formula; symmetry; case; theory; remark; result
RbH2PO2; Pnma, no. 62; Cl_O defect; r²SCAN with HSE06 band edges; further charges may be stable; "no-phonon line energy for hole trapping by the defect in charge state -1 3.60 eV; Franck-Condon shift dFC for capture of a hole by a center of charge -1 1.39 eV; mean energy of the phonons coupled to hole capture by a centre of charge -1 69 meV; classical energy barrier for hole capture by multiphonon emission at charge -1 0.87 eV; vertical emission energy for radiative hole capture by the -1 state 2.21 eV; full width at half maximum of the emission band at 300 K for hole capture at charge -1 0.78 eV"
CuZrNS; R-3m; -; DFT (r2SCAN); -; "electron polaron coupling constant α 0.935; electron polaron binding energy Ep 49 meV; polaron mass for electrons 1.0 m_0"
Sc4Pd5Pt; C2/m, no. 12; -; DFT (r2SCAN); -; "main component Vzz of the EFG tensor at Pt -26.6 ×10²¹ V/m²; Pt quadrupolar asymmetry parameter ηQ 0.89"
V4AuGeC2; P-6m2; 197Au Mössbauer spectrum; DFT (r2SCAN); -; "ΔEQ(Au) -2.28 mm/s; main component Vzz of the EFG tensor at Au -21.5 ×10²¹ V/m²; Au quadrupolar asymmetry parameter ηQ 0.00"
ZnZrO3; R-3c, no. 167; hole carriers; HSE06+SOC; -; "thermopower S with 1e+18 carriers/cm³ at 900 K 856 uV/K; thermopower S with 1e+19 carriers/cm³ at 900 K 658 uV/K; thermopower S with 1e+20 carriers/cm³ at 900 K 460 uV/K; thermopower S with 1e+21 carriers/cm³ at 900 K 268 uV/K"
V4OF11; P1; -; r²SCAN+SOC; -; "magnetocrystalline anisotropy K 0.14 MJ/m³; E_MAE 0.045 meV per magnetic atom"
Ba4AuBiI2; P2/m, no. 10; -; r²SCAN+rVV10; -; "NN Ba–Au separation 3.33 Å; NN Ba–Bi separation 3.43 Å; NN Ba–I separation 3.62 Å"
non-crystalline Cu56Y21Si15Al8; -; -; DFT (r2SCAN); "a learned potential made the glass; the density missed its lab check"; "mean coordination by solid-angle shells 11.450; mean bond length by solid-angle shells 2.791 Å"
rhombohedral YOF; -; Vac_F defect, Δμ at the growth limit of lowest defect ΔHf; r²SCAN with HSE06 band edges; further charges may be stable; E_form at the VBM (q = 0) 0.60 eV
ScIr4Sn6; I-42m; 193Ir Mössbauer spectrum; DFT (r2SCAN); -; "ΔEQ(Ir) -0.74 mm/s; main component Vzz of the EFG tensor at Ir -4.38 ×10²¹ V/m²; Ir quadrupolar asymmetry parameter ηQ 0.74"
MgPtIn4; Cmcm, no. 63; -; DFT (r2SCAN); -; energy above hull (E_hull) 38 meV/atom
Ir2ZnB2; I4/mmm, no. 139; -; HSE06+SOC; -; "σ/τ (undoped, 300 K) 99 ×10¹⁸ per Ω m s; σ/τ (undoped, 600 K) 110 ×10¹⁸ per Ω m s; σ/τ (undoped, 900 K) 120 ×10¹⁸ per Ω m s"
K3Ag2O4; Cmcm, no. 63; -; r²SCAN shifted to the HSE06 gap; -; direct absorption coefficient at 589 nm 9.1 per μm
KNiIO6; P312, no. 149; -; DFT (r2SCAN); -; "root-mean-square displacement of K along one axis at 298 K 0.125 Å; root-mean-square displacement of Ni along one axis at 298 K 0.071 Å; root-mean-square displacement of I along one axis at 298 K 0.069 Å; root-mean-square displacement of O along one axis at 298 K 0.090 Å"
PbZrO3; Pbam, no. 55; O_i defect; r²SCAN with HSE06 band edges; From another starting structure this defect rearranged the whole cell, so a lower form exists, its energies are upper limits, and its levels may be wrong; ZPL (e⁻ capture at q = +2) 2.70 eV
ScVRh4Ga2; P4/mmm, no. 123; -; DFT (r2SCAN); -; "Curie temp. 60 K; mean-field transition temperature TMF 68 K; Curie–Weiss temperature 68 K; bandwidth of spin-wave excitations 35 meV"